First-principles data

crystal; space group; case; theory; surface energy [J/m²]
Ba3Sn5(110) surface; Cmcm; terminated by Sn over Sn and 2 Ba; r2SCAN; 0.48
La2Al2I(10-10) surface; P63/mmc; terminated by Al2I over 4 La; r2SCAN+rVV10; 1.15
CrB-type CaSi(001) surface; Cmcm; terminated by a half layer of CaSi over CaSi; r2SCAN; 0.91
HfMnSb2(01-11) surface; P-3m1; terminated by a half layer of Mn over Sb; r2SCAN; 0.85
Ba8IrPtAu2; P2/m; (001) surface, ending in half a plane of Au over 2 Ba; r2SCAN; 0.46
ZrSe3(130) surface; Cmcm; terminated by Se over Se and ZrSe; r2SCAN+rVV10; 0.33
BaV2O6; C2/m; (20-1) surface, ending in O over V; r2SCAN; 0.34
anti-K2NiF4-type Ca4Bi2O(107) surface; -; terminated by a half layer of CaBi2 over Ca; r2SCAN+rVV10; 0.91
K2Mg2Si2O7(0001) surface; P-31m; terminated by a half layer of K2O over Si; r2SCAN; 1.12
Ba2Si(001) surface; Pnma; terminated by Ba over Si; r2SCAN; 0.45
Cd3TeSe2; Fdd2; (100) surface, ending in Cd over CdTeSe2; r2SCAN+rVV10; 0.43
ZrTi2N4; Cmcm; (001) surface, ending in half a plane of ZrN over N; r2SCAN; 1.67
Pd5SnP(001) surface; P4/mmm; terminated by a half layer of P over 2 Pd; r2SCAN; 1.33
Ag2Te2S(100) surface; C2/m; terminated by Te over Ag; r2SCAN+rVV10; 0.42
CaAuIn(100) surface; Pnma; terminated by Ca over In; r2SCAN; 0.90
CaFeGaO4(001) surface; Cmcm; terminated by a half layer of CaO2 over FeGaO2, CaO2, FeGaO2, CaO2, FeGaO2, CaO2 and FeGaO2; r2SCAN+U; 1.06
RbCrO3Cl; P21/c; (10-1) surface, ending in Cl over half a plane of O, Cr (out of CrO), Rb (out of RbO), O (out of RbO), O (out of CrO), Cl, half a plane of O and CrO; r2SCAN; 0.14
FeI2(11-1) surface; C2/m; terminated by I over Fe; r2SCAN+U+rVV10; 0.26
α-TeO2; P41212; (100) surface, ending in Te over O; r2SCAN; 0.47
Ca3Zn9Al2(011) surface; Immm; terminated by a half layer of Zn over Zn and CaZnAl; r2SCAN; 0.98
LaY2Ni9(10-11) surface; R-3m; terminated by a half layer of La over Ni; r2SCAN; 1.69
ordered Ba0.5Ca0.5O(102) surface; Pnma; terminated by Ba over O, Ba and O; r2SCAN; 0.76
K2VO2F3(100) surface; Pnma; terminated by a half layer of F over KF; r2SCAN; 0.34
V4GeC2As(0001) surface; P-6m2; terminated by a half layer of As over V; r2SCAN; 1.44